With r²SCAN + spin-orbit coupling, we obtain for holes in the valence band of lithium monophosphide (LiP) (space group P2_1/c, monoclinic) (remark: The undoped crystal's own electrons and holes change the coefficient by 10 μV/K or more up to 10¹⁸ per cm³ at 900 K, and the second set's often at heavier doping and lower temperature too. Those values hang on the gap, and on giving electrons and holes the same relaxation time. r2SCAN usually makes a gap too narrow. HSE06 gives these bands a gap of 1.49 eV) a Seebeck coefficient at 900 K (doping 1e+18 per cm³) of 668 μV/K, a Seebeck coefficient at 900 K (doping 1e+19 per cm³) of 502 μV/K, a Seebeck coefficient at 900 K (doping 1e+20 per cm³) of 306 μV/K and a Seebeck coefficient at 900 K (doping 1e+21 per cm³) of 126 μV/K.
Calculations on holes in the valence band of terbium disulfide (TbS2) (space group P2_1/c, monoclinic) with HSE06 yield a Seebeck coefficient at 900 K (doping 1e+18 per cm³) of 657 μV/K, a Seebeck coefficient at 900 K (doping 1e+19 per cm³) of 477 μV/K, a Seebeck coefficient at 900 K (doping 1e+20 per cm³) of 279 μV/K and a Seebeck coefficient at 900 K (doping 1e+21 per cm³) of 88 μV/K.
With HSE06 + spin-orbit coupling, we obtain for holes in the valence band of C4H18Cl6Hg3N2O2S2 (space group P-1, triclinic) (remark: The holes are so heavy that they may hop rather than move in bands, which the calculation assumes) a Seebeck coefficient at 900 K (doping 1e+18 per cm³) of 786 μV/K, a Seebeck coefficient at 900 K (doping 1e+19 per cm³) of 588 μV/K, a Seebeck coefficient at 900 K (doping 1e+20 per cm³) of 389 μV/K and a Seebeck coefficient at 900 K (doping 1e+21 per cm³) of 191 μV/K.
With HSE06 + spin-orbit coupling, we obtain for n-type carriers in CrVO4-type indium phosphate a Seebeck coefficient at 900 K (doping 1e+18 per cm³) of -513 μV/K, a Seebeck coefficient at 900 K (doping 1e+19 per cm³) of -317 μV/K and a Seebeck coefficient at 900 K (doping 1e+20 per cm³) of -139 μV/K.
With HSE06 + spin-orbit coupling, we obtain for n-type carriers in RhSiTe (space group P2_1/c, monoclinic) a Seebeck coefficient at 900 K (doping 1e+18 per cm³) of -428 μV/K, a Seebeck coefficient at 900 K (doping 1e+19 per cm³) of -505 μV/K, a Seebeck coefficient at 900 K (doping 1e+20 per cm³) of -323 μV/K and a Seebeck coefficient at 900 K (doping 1e+21 per cm³) of -168 μV/K.
With HSE06 + spin-orbit coupling, we obtain for electrons in HfSnO4 (space group Cmmm) a Seebeck coefficient at 900 K (doping 1e+18 per cm³) of -506 μV/K, a Seebeck coefficient at 900 K (doping 1e+19 per cm³) of -311 μV/K and a Seebeck coefficient at 900 K (doping 1e+20 per cm³) of -135 μV/K.
With HSE06 + spin-orbit coupling, we obtain for holes in the valence band of strontium chromate (SrCrO4) (space group P2_1/c, monoclinic) (remark: The holes are so heavy that they may hop rather than move in bands, which the calculation assumes) a Seebeck coefficient at 900 K (doping 1e+18 per cm³) of 836 μV/K, a Seebeck coefficient at 900 K (doping 1e+19 per cm³) of 638 μV/K, a Seebeck coefficient at 900 K (doping 1e+20 per cm³) of 440 μV/K and a Seebeck coefficient at 900 K (doping 1e+21 per cm³) of 243 μV/K.
With r²SCAN + spin-orbit coupling, we obtain for holes in the valence band of SrGaSbO (space group P6_3mc, hexagonal) a Seebeck coefficient at 900 K (doping 1e+18 per cm³) of 530 μV/K, a Seebeck coefficient at 900 K (doping 1e+19 per cm³) of 338 μV/K, a Seebeck coefficient at 900 K (doping 1e+20 per cm³) of 161 μV/K and a Seebeck coefficient at 900 K (doping 1e+21 per cm³) of 79 μV/K.